Computed values

CeNi4Zn8 (I4/mmm); DFT (r2SCAN); formation energy from the elements -0.27 eV/atom
Al(NO3)3·6H2O (010) (C2/c); DFT (r2SCAN); E_surf 0.24 J m⁻²
HfTi5C5 (C2/m); DFT (r2SCAN); modulus of rigidity 163 GPa; Young modulus 392 GPa
Ca5Ga2Sb6 (Pbam), start: HSE06; G₀W₀@HSE06; minimum direct G0W0 band gap (HSE06 starting point) 0.58 eV; minimum direct gap minus fundamental gap (G0W0 on HSE06) 0.00 eV [expt.: optical gap = 0.43 eV (Ca5Ga2As6 type, optical absorption)]
LiZr3In4 (I4/mmm); DFT (PBEsol); magnetic moment per atom 0.00 Bohr magnetons per atom
Sr2AuSb (Fm-3m); r²SCAN with spin-orbit coupling; E_inv (r2SCAN, negative for inverted bands) 0.67 eV
TiCo3Ga2 (11-20) (P-3m1); DFT (r2SCAN); E_surf 2.04 J m⁻²
Hf4N3 (R-3m); DFT (r2SCAN); calculated density 13.58 g/cm^3; cohesive energy 7.44 eV/atom; N(E_F) 0.295 per eV per atom
HgCd4Te5 (I-4), temperature: 300; hybrid DFT (HSE06); κ_L along c at 300 K (HSE06, phonon BTE) 2.39 W/(m K)
Sm4RhIn (F-43m); DFT (r2SCAN) (remark: 4f moments left out); magnetic moment per atom 0.00 Bohr magnetons per atom
InSbS3 (101) (P21/m); r²SCAN+rVV10; E_surf 0.36 J m⁻²
YCu4In (F-43m); Meep, on r²SCAN; image contrast of the mask's dense lines 92.4 %; two-pitch best-focus delta of the mask 14.0 nm
MgZnS2 (Pna21); B3LYP; calculated minimum direct band gap 4.17 eV; calculated density 2.91 g/cm^3; formation energy ΔE_cp relative to the most competing phases 8 meV atom⁻¹
KY(SeO3)2 (Pnma); DFT (r2SCAN); magnetic moment per atom 0.00 Bohr magnetons per atom
Dion–Jacobson layered perovskite rubidium calcium niobate (001); DFT (r2SCAN) (remark: may be polar); E_surf 1.18 J m⁻²
LiLuW2O8 (P2/c); r²SCAN+rVV10; calculated density 7.97 g/cm^3; formation energy ΔE_cp relative to the most competing phases -29 meV atom⁻¹; cohesive energy 6.56 eV/atom